Crystal; Space group; System; Functional; Result; experimental value
VRu7; P-6m2, hexagonal; -; SevenNet-l3i5 (machine-learned potential); formation energy -0.08 eV/atom; -
wurtzite cadmium(II) telluride; P63mc, hexagonal; +4.5% shear, axes [0001] and [11-20]; SCAN+rVV10; mean electron effective mass 0.08 m_e; unstrained CdTe (zincblende, F-43m): electron mass = 0.1 m_e